Simulation summary

## tetragonal ordered Mg0.5Zn0.5Se (P-4m2, No. 115), silver interstitial, ordered phase of the alloy, optimal growth conditions for incorporation, Ag chemical potential 0 eV relative to its elemental reference
r²SCAN+rVV10 with HSE06 band edges results
remark: a lower state may be missing; the defect may not keep this charge in a larger cell; not checked against measurements
E_f(q = +2, EF = E_VBM): 0.52 eV

## InGaZnO4 (amorphous), O atom (bonded to 2 In and 1 Ga; 3.43 Å from the defect) at interstitial H (charge +1; as a hydroxyl; nearest metals Ga at 2.5 Å, Ga at 2.5 Å, In at 2.8 Å, In at 2.8 Å and Ga at 3.2 Å)
HSE06 on r²SCAN geometries results
remark: such values missed their lab check; a learned potential made the glass; includes a lasting rearrangement of the glass
¹⁷O quadrupole coupling C_Q (eQV_zz/h): 5.35 MHz

## alpha-quartz SiO2 (P3221), Sn on Si's site next to interstitial Li, in its lowest form at each charge
hybrid DFT (HSE06) results
remark: the supercell may bias an open shell's anisotropy; it may have changed its form; not checked against measurements
(+1/0) charge transition level above the VBM at +2% biaxial strain in the (001) plane: 4.445 eV

## gas-phase dissociative ionization e⁻ + Co(CO)2(NO)(SMe2) → Co(CO)2(NO)⁺ + Me2S + 2 e⁻
r²SCAN-D4//ωB97X-D3(BJ) results
remark: not checked against measurements
Eth (thermochemical, 0 K): 9.49 eV

## cubic SrTiO3 (Pm-3m) with H on 4.17% of the O sites (2.1×10²¹ cm⁻³), periodic array of neutral dopants, at the undoped r2SCAN lattice, no spin-orbit coupling
TASK on r²SCAN geometries results
remark: not checked against measurements
band velocity at the Fermi surface normalized to the undoped band's (corrected for the dopant array's band folding): 0.79
unfolded spectral weight at the Fermi level: 97 %
hydrogen admixture in the band at the Fermi energy: 0.0 %
replaced-atom character of the undoped band at the Fermi surface: 0.1 %

## cleavage of the Si–Si bond in the Si cluster model Si(SiH3)3-SiH3 by aqueous NH2O⁻, extra explicit waters: 3, etchant: 1 M, mechanism: associative
ωB97M-V/C-PCM//B3LYP-D4 results
remark: this method missed its lab check
Gibbs free energy barrier at 25 °C (largest rise from the reactants or any preceding minimum): 81.9 kJ mol⁻¹
lg(k/s⁻¹) per bond from Eyring theory at 25 °C and c(etchant) = 1 mol/L: -1.6

## Ir growth on Ir(211) by thermal ALD with successive exposures to Ir(hexafluoroacetylacetonate)(CO)2, O3 and H2, doses: 10 Pa for 2 s then 100 Pa for 10 s then 100 Pa for 10 s, with 5 s purges, hfac: hexafluoroacetylacetonate
a mean-field microkinetic model on optB88-vdW//rev-vdW-DF2 (worse than guessing on published processes) results
remark: this model missed its lab check; every site acts as a step edge in the model; the precursor already loosens a ligand as it lands; the model has no sink for the precursor's carbon, so any that stays limits growth; self-limited growth; the outcome rests on a by-product's vapour pressure, which is very unsure
net growth per cycle of iridium at a deposition temperature of 400 °C: 2.2 atoms/nm²

## clean RuAl(110), ordered monolayer of the carboxylic acid C5H10O2 (R-COOH → RCOO* + ½ H2, R = butyl), grafting density 3.19 molecules/nm², 2 per simulation cell
r²SCAN+rVV10 on rev-vdW-DF2 geometries results
remark: this kind of calculation missed its lab check; r2SCAN+rVV10's magnetism here may be an artefact; such changes were mostly too negative
work function difference (coated minus uncoated): -1.20 eV

## gaseous As(NHMe)3, name: tris(methylamino)arsine
binary-encounter-Bethe (BEB) theory on G0W0 levels//ωB97X-D3(BJ) results
remark: not checked against measurements
Maxwell-averaged electron ionisation rate coefficient ⟨σv⟩ at Te = 2 eV: 8.3e-16 m³/s
Maxwell-averaged electron ionisation rate coefficient ⟨σv⟩ at Te = 3 eV: 5.6e-15 m³/s
Maxwell-averaged electron ionisation rate coefficient ⟨σv⟩ at Te = 5 eV: 3.2e-14 m³/s
Maxwell-averaged electron ionisation rate coefficient ⟨σv⟩ at Te = 10 eV: 1.6e-13 m³/s

## Pca2_1 Hf0.5Zr0.5O2 (010) slab in vacuum (7 cation layers), [001] polar axis, Hf and Zr on alternating atomic planes, pristine surfaces
r²SCAN+rVV10 results
remark: not checked against measurements
surface energy (mean of both faces): 2.24 J m⁻²
energy difference E − Em (m: bulk monoclinic P21/c phase): 569.4 meV per cation
vacuum-level difference ΔE_vac between the two sides (absolute value): 0.17 eV

## wurtzite zinc oxide (P6_3mc, No. 186), lithium interstitial neighboring a copper-on-zinc substitution, charge +1, spin 1/2, about C1 symmetry, nucleus: O with 1 Cu at 1.96 Å and 3 Zn at 2.00 to 2.02 Å, 1.96 Å from the atom with the most spin
PBEsol on HSE06 geometries results
¹⁷O isotropic hyperfine coupling constant: -29.0 MHz
anisotropic ¹⁷O hyperfine coupling constant b (A∥ = a + 2b): -18.4 MHz
electric quadrupole interaction constant eQV_zz/h of O-17: -2.45 MHz
N↑ − N↓ in the atom's Voronoi cell: 0.112 electrons

## diffusion of the Ni vacancy in bulk Pnma NiSi
RPBE+D4 results
remark: the same calculation in r2SCAN missed its lab check
barrier to migration: 1.91 eV